Q: What does r²SCAN+U give for Mn2V3O8 [Cm]?
A: The net spin moment is 0.0 μB per atom.

Task: estimate the r²SCAN+D4 result for HgBr₂ [Pbca, no. 61].
Answer: net spin moment 0.0 μB per atom

Task: estimate the r2SCAN result for Li5MnN2 [P6/mmm] (remark: the magnetic order is undecided).
Answer: net spin moment 0.0 μB per atom

Task: estimate the PBE result for Mo₅P₄ [I4/m, no. 87].
Answer: net spin moment 0.0 μB per atom

Task: estimate the PBE result for HgS [R3m].
Answer: net spin moment 0.0 μB per atom

Q: What does PBE give for Ti₂MoAl [F-43m, no. 216]?
A: The net spin moment is 0.0 μB per atom.

Q: What does PBE give for AlTaO4 [Pnc2]?
A: The net spin moment is 0.0 μB per atom.

Task: estimate the r²SCAN+U+rVV10 result for FeTiF₈ [Cmmm, no. 65].
Answer: net spin moment 0.0 μB per atom

Q: What does r2SCAN give for YAsS [P2₁/m, no. 11]?
A: The net spin moment is 0.0 μB per atom.

Task: estimate the PBE result for LiC [Immm, no. 71].
Answer: net spin moment 0.0 μB per atom

Task: estimate the PBE result for SrAu2O2 [I41/amd].
Answer: net spin moment 0.0 μB per atom

Task: estimate the r²SCAN0 result for β-B₂O₃.
Answer: net spin moment 0.0 μB per atom